CsKAu2S4 (P4/mbm) by DFT-r2SCAN → cell volume per atom 27.5 Å³/atom
ordered AsSe0.5S0.5 (P1) by r2SCAN+rVV10 → cell volume per atom 25.6 Å³/atom
Cu1 Mn2 Te4 Tl1 (Imma) by r2SCAN+rVV10 → cell volume per atom 26.9 Å³/atom
As2 Cl9 Rb3 (P-3m1) by r2SCAN+rVV10 → cell volume per atom 27.6 Å³/atom